Calculations on the (10-1) surface of Ag2TaNbO6 in C2/m with r2SCAN yield a surface energy γ of 0.70 J m-2. With r2SCAN, we obtain for the (01-1) face of Y8AgIn7O24 in No. 2 a surface energy γ of 1.14 J m-2. Calculations on the (110) face of Mg8MoCd7Sn16As32 in No. 81 with r2SCAN+rVV10 (remark: may be polar) yield a surface energy γ of 0.80 J m-2. Calculations on the (100) face of BiSc3Ge6Te12 in No. 2 with r2SCAN yield a surface energy γ of 0.24 J m-2. Calculations on the (10-12) face of La3Bi2Se in No. 164 with r2SCAN+rVV10 yield a surface energy γ of 0.65 J m-2. Calculations on the (104) face of ThRh2Ge2 in No. 139 with r2SCAN yield a surface energy γ of 1.21 J m-2. With r2SCAN+rVV10, we obtain for the (10-1) surface of Rb4AsCl3 in P21 a surface energy γ of 0.19 J m-2. With r2SCAN, we obtain for the (010) face of HfZr2N in No. 36 a surface energy γ of 1.81 J m-2. Calculations on the (001) face of Cs2C14As3 in No. 2 with r2SCAN+rVV10 yield a surface energy γ of 0.13 J m-2. With r2SCAN, we obtain for the (110) face of PtGeO4 in No. 65 a surface energy γ of 1.70 J m-2. With r2SCAN, we obtain for the (01-12) face of Mg3Ti4ReN8 in No. 166 a surface energy γ of 1.22 J m-2. Calculations on the (261) face of Mo4Cr4Mn4Si23 in No. 5 (non-spin-polarized) with r2SCAN (remark: may be polar) yield a surface energy γ of 2.03 J m-2. With r2SCAN, we obtain for the (051) surface of CuAl3PN5 in C2221 a surface energy γ of 2.51 J m-2. With r2SCAN, we obtain for the (111) face of half-Heusler HfNiSn in No. 216 (non-spin-polarized) a surface energy γ of 1.96 J m-2. Calculations on the (001) surface of Th3TeO8 in Cm with r2SCAN+rVV10 yield a surface energy γ of 0.85 J m-2. Calculations on the (151) face of Sc8WN10 in No. 12 with r2SCAN yield a surface energy γ of 1.16 J m-2. Calculations on the (101) face of CeTaC2 in No. 62 with r2SCAN yield a surface energy γ of 1.94 J m-2. Calculations on the (203) surface of MnNi2Pt3 in P4/mmm with r2SCAN yield a surface energy γ of 2.28 J m-2. Calculations on the (011) face of TiSi2O6 in No. 15 with r2SCAN yield a surface energy γ of 1.38 J m-2. Calculations on the (103) face of Be4As2O in No. 122 with r2SCAN+rVV10 yield a surface energy γ of 0.72 J m-2. With r2SCAN, we obtain for the (10-14) face of Ac3AsSe3 in No. 161 a surface energy γ of 0.82 J m-2. With r2SCAN+U+rVV10, we obtain for the (001) face of CuTcO4 in No. 60 a surface energy γ of 0.56 J m-2. With r2SCAN, we obtain for the (20-1) face of Ti4Os5Ge in No. 12 a surface energy γ of 3.08 J m-2. With r2SCAN, we obtain for the (10-13) face of Nb5WOs2 in No. 152 a surface energy γ of 3.10 J m-2. With r2SCAN, we obtain for the (10-14) face of BaLaSe2 in No. 166 a surface energy γ of 0.46 J m-2. With r2SCAN, we obtain for the (10-11) face of ordered TaRu2Sn0.5Ge0.5 in No. 164 a surface energy γ of 1.93 J m-2. With PBEsol, we obtain for the (106) surface of LaTi3NbN5 in Pmmn a surface energy γ of 1.31 J m-2. With r2SCAN, we obtain for the (10-1) face of Ca2CdO3 in No. 12 a surface energy γ of 0.77 J m-2. With r2SCAN, we obtain for the (0001) face of NaLa4InGe2Te3 in No. 156 a surface energy γ of 0.12 J m-2. Calculations on the (130) surface of MgTa2N4 in Cmcm with r2SCAN yield a surface energy γ of 1.49 J m-2. With r2SCAN, we obtain for the (11-1) face of Li8HgSn11Br32 in No. 12 a surface energy γ of 0.07 J m-2. With r2SCAN+rVV10, we obtain for the (100) face of V2Te3 in No. 12 a surface energy γ of 0.37 J m-2.